Compound & Symmetry & Case & Method & Remark & Isotropic ²⁷Al hyperfine coupling a [MHz] & Axial ²⁷Al hyperfine coupling b (A∥ = a + 2b) [MHz] \\
\hline
2H-AlN & - & defect pair of oxygen substituting for nitrogen and boron substituting for aluminum (O_N–B_Al), charge 0, spin 1/2, about Cs symmetry, nucleus: Al with 4 N at 1.88 to 1.93 Å and 1 B at 2.46 Å, 2.46 Å from the atom with the most spin, mean of 2 alike & r2SCAN on HSE06 geometries & the isotropic part lacks core polarization & -12.1 & 5.53 \\
α-Al2O3 & R-3c & Ga on Al's site next to a vacancy of O, charge +1, spin 1/2, about C1 symmetry, nucleus: Al with 5 O at 1.83 to 1.94 Å, 3.3 Å from the atom with the most spin & r2SCAN on HSE06 geometries & this charge is never the stable one; the isotropic part lacks core polarization & 72.7 & 8.22 \\